[HSE06 hybrid DFT] B1 neodymium monoantimonide, electron carriers: thermopower at 300 K for a doping level of 1e+18 cm⁻³ = -3 uV/K, thermopower at 300 K for a doping level of 1e+19 cm⁻³ = -3 uV/K, thermopower at 300 K for a doping level of 1e+20 cm⁻³ = -4 uV/K, thermopower at 300 K for a doping level of 1e+21 cm⁻³ = -9 uV/K
[HSE06 + SOC] Ag5PS4Cl2 (space group Amm2), holes: thermopower at 300 K for a doping level of 1e+18 cm⁻³ = 643 uV/K, thermopower at 300 K for a doping level of 1e+19 cm⁻³ = 445 uV/K, thermopower at 300 K for a doping level of 1e+20 cm⁻³ = 250 uV/K, thermopower at 300 K for a doping level of 1e+21 cm⁻³ = 76 uV/K
[HSE06 + SOC] SrNb2V2O11 (space group Cm, No. 8), electron carriers: thermopower at 300 K for a doping level of 1e+18 cm⁻³ = -538 uV/K, thermopower at 300 K for a doping level of 1e+19 cm⁻³ = -343 uV/K, thermopower at 300 K for a doping level of 1e+20 cm⁻³ = -170 uV/K, thermopower at 300 K for a doping level of 1e+21 cm⁻³ = -82 uV/K
[r²SCAN + SOC] Ca4Bi6O13 (space group Amm2, No. 38), valence-band holes: thermopower at 300 K for a doping level of 1e+18 cm⁻³ = 566 uV/K, thermopower at 300 K for a doping level of 1e+19 cm⁻³ = 370 uV/K, thermopower at 300 K for a doping level of 1e+20 cm⁻³ = 195 uV/K, thermopower at 300 K for a doping level of 1e+21 cm⁻³ = 84 uV/K
[r²SCAN + SOC] rock-salt scandium monobismuthide (space group Fm-3m, No. 225), valence-band holes (remark: The undoped crystal's own electrons and holes change the coefficient by 10 μV/K or more up to 10²¹ per cm³ at 300 K, up to 10²¹ at 600 K and up to 10²¹ at 900 K, and the second set's often at heavier doping and lower temperature too. Those values, of which some even have their sign reversed, hang on the overlap, and on giving electrons and holes the same relaxation time. r2SCAN can close a real gap. HSE06 gives these bands no gap): thermopower at 300 K for a doping level of 1e+18 cm⁻³ = -6 uV/K, thermopower at 300 K for a doping level of 1e+19 cm⁻³ = -6 uV/K, thermopower at 300 K for a doping level of 1e+20 cm⁻³ = -5 uV/K, thermopower at 300 K for a doping level of 1e+21 cm⁻³ = -3 uV/K
[r²SCAN + SOC] C7H5KOS (space group C2/c), holes (remark: The holes are so heavy that they may hop rather than move in bands, which the calculation assumes): thermopower at 300 K for a doping level of 1e+18 cm⁻³ = 763 uV/K, thermopower at 300 K for a doping level of 1e+19 cm⁻³ = 564 uV/K, thermopower at 300 K for a doping level of 1e+20 cm⁻³ = 365 uV/K, thermopower at 300 K for a doping level of 1e+21 cm⁻³ = 160 uV/K
[r²SCAN + SOC] HgZnTe2 (space group Pmn21), electrons (remark: The undoped crystal's own electrons and holes change the coefficient by 10 μV/K or more up to 10¹⁸ per cm³ at 900 K, and the second set's often at heavier doping and lower temperature too. Those values hang on the gap, and on giving electrons and holes the same relaxation time. r2SCAN usually makes a gap too narrow. HSE06 gives these bands a gap of 0.72 eV): thermopower at 300 K for a doping level of 1e+18 cm⁻³ = -133 uV/K, thermopower at 300 K for a doping level of 1e+19 cm⁻³ = -44 uV/K
[HSE06 + SOC] SbSiSe3 (space group R-3, No. 148), electron carriers: thermopower at 300 K for a doping level of 1e+18 cm⁻³ = -290 uV/K, thermopower at 300 K for a doping level of 1e+19 cm⁻³ = -122 uV/K, thermopower at 300 K for a doping level of 1e+20 cm⁻³ = -59 uV/K, thermopower at 300 K for a doping level of 1e+21 cm⁻³ = -53 uV/K